Compound, Symmetry, System, Method, Remark, Result
Mg2ZnTe3, Cc, (010) surface, r2SCAN, "on (010), next to Te and Zn", "energy barrier for H2 dissociation from the molecularly adsorbed state (r²SCAN) 1.40 eV; DFT-r2SCAN reaction barrier for H2 dissociation starting from the free molecule and clean surface 1.295 eV; dissociative chemisorption energy of H2 with fragments on neighbouring sites at the r²SCAN level 1.17 eV; ETS(H2 dissociation, r²SCAN) 1.29 eV"
potassium metatitanate, "Cmcm, #63", (101) face, r2SCAN, "on (101), next to O and Ti", "energy barrier for H2 dissociation from the molecularly adsorbed state (r²SCAN) 0.60 eV; DFT-r2SCAN reaction barrier for H2 dissociation starting from the free molecule and clean surface 0.499 eV; dissociative chemisorption energy of H2 with fragments on neighbouring sites at the r²SCAN level -0.01 eV; ETS(H2 dissociation, r²SCAN) 0.50 eV"
LaNi3Ge2, "P6_3/mmc, #194", (10-14) face, r2SCAN, "on (10−14), next to Ni", "energy barrier for H2 dissociation from the molecularly adsorbed state (r²SCAN) 0.09 eV; ETS(H2 dissociation, r²SCAN) -0.29 eV"
TbSnGe, Cmcm, (010) surface, r2SCAN, "on the Tb side of (010), next to Ge and Tb", "energy barrier for H2 dissociation from the molecularly adsorbed state (r²SCAN) 0.72 eV; DFT-r2SCAN reaction barrier for H2 dissociation starting from the free molecule and clean surface 0.555 eV; dissociative chemisorption energy of H2 with fragments on neighbouring sites at the r²SCAN level 0.52 eV; ETS(H2 dissociation, r²SCAN) 0.56 eV"
Sc5As2Se, Pnma, (011) surface, r2SCAN, "on (011), next to Sc", "energy barrier for H2 dissociation from the molecularly adsorbed state (r²SCAN) 0.01 eV; dissociative chemisorption energy of H2 with fragments on neighbouring sites at the r²SCAN level -1.57 eV; ETS(H2 dissociation, r²SCAN) -0.26 eV"
La2GeS, "I4_1/amd, #141", (001) face, r2SCAN, "on (001), next to Ge and La", "energy barrier for H2 dissociation from the molecularly adsorbed state (r²SCAN) 0.67 eV; DFT-r2SCAN reaction barrier for H2 dissociation starting from the free molecule and clean surface 0.536 eV; dissociative chemisorption energy of H2 with fragments on neighbouring sites at the r²SCAN level 0.53 eV; ETS(H2 dissociation, r²SCAN) 0.54 eV"
Na2ZnSnS4, I-4, (100) surface, r2SCAN, "on (100), next to S and Zn", "energy barrier for H2 dissociation from the molecularly adsorbed state (r²SCAN) 1.23 eV; DFT-r2SCAN reaction barrier for H2 dissociation starting from the free molecule and clean surface 1.133 eV; ETS(H2 dissociation, r²SCAN) 1.13 eV"
hexagonal gadolinium indate, -, (11-20) face, r2SCAN, "on (11−20), nearest to In and O", "energy barrier for H2 dissociation from the molecularly adsorbed state (r²SCAN) 0.65 eV; DFT-r2SCAN reaction barrier for H2 dissociation starting from the free molecule and clean surface 0.514 eV; ETS(H2 dissociation, r²SCAN) 0.51 eV"
TiCu3Zn, "Cmcm, #63", (001) face, r2SCAN, "on (001), next to Ti", "energy barrier for H2 dissociation from the molecularly adsorbed state (r²SCAN) 0.13 eV; ETS(H2 dissociation, r²SCAN) -0.28 eV"
Y3Pt4Ge6, "P2_1/m, #11", (001) face, r2SCAN, "on (001), next to Pt and Y", "energy barrier for H2 dissociation from the molecularly adsorbed state (r²SCAN) 0.15 eV; ETS(H2 dissociation, r²SCAN) -0.03 eV; dissociative chemisorption energy of H2 with fragments on neighbouring sites at the r²SCAN level -0.75 eV"
chalcopyrite MgSnAs2, -, (110) face, r2SCAN, "on (110), next to As and Mg", "energy barrier for H2 dissociation from the molecularly adsorbed state (r²SCAN) 1.09 eV; DFT-r2SCAN reaction barrier for H2 dissociation starting from the free molecule and clean surface 0.982 eV; dissociative chemisorption energy of H2 with fragments on neighbouring sites at the r²SCAN level 0.77 eV; ETS(H2 dissociation, r²SCAN) 0.98 eV"